1. AuAgZn2 (space group Fm-3m): PBEsol density of states within about 0.2 eV of the Fermi energy 0.235 states/eV per atom, mean magnitude of the group velocity on the Fermi surface 14.31 10⁵ m/s, Hill shear modulus 26.42 GPa, Hill Young's modulus EH 74.25 GPa, c11 137.5 GPa, c12 126.7 GPa
2. Zr₂N₂ClBr, atomically thin sheet: PBEsol (remark: doubtful) EA 4.55 eV
3. AuGaSeTe (space group I212121): SevenNet-l3i5+D3(BJ) (machine-learned potential) average volume per atom 27.5 Å^3/atom
4. europium telluride EuTe (space group Fm3̄m): PBEsol net magnetization 3.48 μ_B/atom
5. zirconium tungsten ruthenium silicide Zr₃WRu₂Si₃ (space group Amm2), ε_biax = -1.5% in the (001) plane: PBE average volume per atom 16.0 Å^3/atom
6. Mg2SSe (space group R3m): HSE06@PBE computed bandgap 3.55 eV
7. copper oxide CuO (space group P4₂/mmc), ε_biax = +1% in the (001) plane: MACE-MPA-0 (machine-learned potential) strain energy Es 1.196 meV atom⁻¹, average in-plane stress (tensile positive) 1.702 GPa
8. Ti₃Al₅ intermetallic (space group Pmmm), ε_biax = +2% in the (010) plane: EAM (force field) average volume per atom 17.4 Å^3/atom
9. cesium rubidium chloride Cs₅RbCl₆ (space group P2/m): AM05 computed minimum direct band gap 4.957 eV
10. In2AlP2As (space group Cm), +1% uniaxial strain along [010]: PBEsol (remark: doubtful) static dielectric constant 13.9
11. BaBi₂Pb intermetallic (space group P4/mmm): PBEsol lowest zone-center optical phonon frequency (negative if imaginary) 14.31 cm^-1
12. Zn4P2S (space group P4/mmm): MACE-MPA-0 (machine-learned potential) Hill shear modulus 26.71 GPa, Hill Young's modulus EH 70.57 GPa, c11 106.7 GPa, c12 49.77 GPa, c13 39.25 GPa, c33 122.1 GPa